DFT results

Sn5Si7 [Cm, #8], at 3 GPa
functional: r²SCAN
lowest optical-branch frequency at the BZ center (negative for an imaginary mode): -31.80 1/cm

WGe3O8 [Immm, #71]
functional: GGA-PBEsol
mean density of states in a window of roughly ±0.4 eV centred on EF: 0.194 states/eV per atom
VRH shear modulus G: 125.2 GPa
E_VRH: 310.2 GPa
maximum zone-centre vibrational frequency of the computational cell: 775.6 1/cm
Poisson's ratio (Hill): 0.239
longitudinal sound speed in the polycrystalline material: 7.102 km s⁻¹

K2AuCuSe2 [C2/m]
functional: r²SCAN
⟨d⟩ from the K site to its 9 NNs: 3.506 Å

PdInNiSn2 [P3m1, #156]
functional: rMS-RPBEl
cell volume per atom: 19.5 Å3/atom